{"compound": "Si(111):H with one H on every top-layer Si atom, after uptake of 3.5 HF per nm²", "system": "A = 1.15 nm² per surface cell", "method": "r²SCAN+rVV10", "remark": "a rebuilt layer, which a real surface needn't reach; from a provisional projection", "mean ICOHP per F–Si bond, added F with 1 Si neighbours [eV]": -8.49, "ICOBI-derived mean bond order of F–Si bonds formed by added F having 1 Si in the first coordination shell": 0.68}
{"compound": "initially bare Si0.5Ge0.5(100), with buckled dimers (p(2×2)), after adsorbing 0.8 HF per nm²", "system": "A = 1.23 nm² per surface cell", "method": "r²SCAN+rVV10", "remark": "from a provisional projection; one random arrangement of the alloy", "mean ICOHP per F–Si bond, added F with 1 Si neighbours [eV]": -7.97, "ICOBI-derived mean bond order of F–Si bonds formed by added F having 1 Si in the first coordination shell": 0.65}
{"compound": "a rearranged form of amorphous Si3N4 with NH2 and NH, after replacing 0.9 NH2 per nm² by F", "system": "1.16 nm² cell", "method": "r²SCAN+rVV10", "remark": "from a provisional projection; one patch of a glass that a learned potential made", "mean ICOHP per F–Si bond, added F with 1 Si neighbours [eV]": -8.36, "ICOBI-derived mean bond order of F–Si bonds formed by added F having 1 Si in the first coordination shell": 0.62}
{"compound": "α-cristobalite SiO2(101) slab with 4.9 surface F per nm² plus 2 F in place of each of 1.2 O per nm²", "system": "A = 1.63 nm² per surface cell", "method": "r²SCAN+rVV10", "remark": "from a provisional projection", "mean ICOHP per F–Si bond, added F with 1 Si neighbours [eV]": -9.10, "ICOBI-derived mean bond order of F–Si bonds formed by added F having 1 Si in the first coordination shell": 0.67}